Calculated properties

| formula | space group | case | functional | remark | energy of substitution [eV] |
|---|---|---|---|---|---|
| La6Ru2Zn | C2/m | Ga_{Zn}, 1-in-4 replacement | DFT-PBEsol | - | -0.59 |
| WIrO6 | Fm-3m | Nb_{W}, 1-in-4 replacement | r2SCAN+rVV10 | - | -0.67 |
| Ba4PdP2 | I-42d | Co substituting for Pd, 1 in 4 | DFT-PBEsol | doubtful | 3.00 |
| MgV2O4 | I4_1/amd | Al_{Mg}, 1-in-4 replacement | DFT-r2SCAN | not the ground state | -0.34 |
| Ba5Al5P | P-6m2 | Y_{Ba} (9-fold site), 1-in-15 replacement | DFT-PBEsol | - | 0.51 |
| Zr2Ti2VN5 | R-3m | Na_{Zr}, 1-in-8 replacement | r2SCAN+SOC | doubtful: the cells may differ in a second way, such as a distortion that only some of them made, so their differences needn't come from the stated change | 1.66 |
| W2Ru3Ir3 | Pm | Ag_{Ir} (site 3 of 3), 1-in-12 replacement | r2SCAN+SOC | doubtful: it includes the strain energy of another functional's geometry | 2.38 |
| zirconium monotelluride (ZrTe) | - | Se_{Te} in a sheet, 1-in-18 replacement | r2SCAN+SOC | doubtful: it includes the strain energy of another functional's geometry | -0.78 |
| pentatungsten trisilicide (W5Si3) | C2/c | Bi_{W} (15-fold site), 1-in-20 replacement | r2SCAN+SOC | doubtful: it includes the strain energy of another functional's geometry | 5.06 |
| Ca3Zn4 | C2/m | Li_{Zn} (8-fold site), 1-in-20 replacement | r2SCAN+SOC | doubtful: it includes the strain energy of another functional's geometry | 0.56 |
| PdSe | P42/m | Hf substituting for Pd (site 1 of 3), 1 in 16 | DFT-r2SCAN | - | -2.47 |
| RuFeIr6 | P4/mmm | Ni_{Ru}, 1-in-4 replacement | PET-OMat-S (machine-learned potential) | - | 0.36 |
| In4NPAs2 | Pmm2 | Si_{P}, 1-in-4 replacement | DFT-PBEsol | - | 1.49 |
| magnesium selenate (MgSeO4) | Pnma | Br_{O} (site 3 of 3), 1-in-32 replacement | r2SCAN+D4 | - | 3.60 |
| stannite Cu2ZnGeSe4 | I-42m | Sn substituting for Cu, 1 in 8 | DFT-r2SCAN | - | 2.06 |
| Cr3Si | Pm-3n | Ir substituting for Cr, 1 in 24 | r2SCAN-L | doubtful: it includes the strain energy of another functional's geometry | 0.60 |
| Mg3Y3Ir2Al | P31m | Pd_{Ir}, 1-in-6 replacement | r2SCAN+rVV10 | doubtful: it includes the strain energy of another functional's geometry | -0.20 |
| γ′-trinickel aluminide | Pm-3m | Au_{Al}, 1-in-8 replacement | DFT-r2SCAN | - | 2.69 |
| Pd5InGe | P4/mmm | Au_{Pd} (12-fold site), 1-in-20 replacement | r2SCAN-L | doubtful: it includes the strain energy of another functional's geometry | 0.14 |
| InAlN2 | R3m | C_{N} (next to 1 Al and 3 In), 1-in-16 replacement | r2SCAN+D3(BJ)-ATM | - | 3.70 |
| Cs2Li2HfSe4 | C222 | Sr_{Cs}, 1-in-8 replacement | DFT-r2SCAN | - | 1.19 |
| TiV2N | P4/nmm | Mn_{Ti}, 1-in-8 replacement | DFT-PBEsol | - | 3.03 |
| In6NP5 | Pmm2 | Sn_{In} (site 4 of 4), 1-in-12 replacement | DFT (LDA) | doubtful: it includes the strain energy of another functional's geometry | 0.62 |
| Pt2CuS4 | P2/m | Zn_{Cu}, 1-in-4 replacement | rev-vdW-DF2 | doubtful: it includes the strain energy of another functional's geometry | -0.19 |
| In2PAs | R3m | Si_{P} (site 1 of 4), 1-in-12 replacement | DFT (LDA) | doubtful: it includes the strain energy of another functional's geometry | 1.51 |
| C15 NbCr2 | Fd-3m | Sb substituting for Cr, 1 in 16 | DFT-r2SCAN | - | -0.32 |
| Hg3Zn4Te7 | Cm | Ag_{Zn} (site 1 of 4), 1-in-12 replacement | SevenNet-0 (machine-learned potential) | - | 0.73 |
| MgMoN2 | P63/mmc | Pd substituting for Mg, 1 in 8 | AM05 | doubtful: it includes the strain energy of another functional's geometry | 5.02 |
| RbCuO | I4/mmm | Cd_{Cu}, 1-in-12 replacement | DFT-r2SCAN | - | 1.17 |
| CaPd3Si2 | Imm2 | Ge_{Si} (site 2 of 2), 1-in-12 replacement | DFT-PBEsol | - | 0.35 |
| Cu2AlTeSe2 | Cm | P substituting for Te, 1 in 6 | r2SCAN+rVV10 | doubtful: it includes the strain energy of another functional's geometry | 0.69 |
| CaRhAl5 | P4/mmm | Pb_{Al} (12-fold site), 1-in-20 replacement | DFT-HSE06 | - | 0.05 |